formula	space group	method	calculated bandgap energy [eV]
Si2Se	Cmcm	HSE06+D3	0.4